DFT results

| compound | space group | case | theory | largest Hg–ligand distance in the first coordination shell [angstrom] | perpendicular strain ε⊥ along the (001) normal [%] |
|---|---|---|---|---|---|
| monoclinic ordered Cd0.5Hg0.25Zn0.25S | Pm, monoclinic | -1.5% (001) biaxial strain | r2SCAN | 2.548 | 1.625 |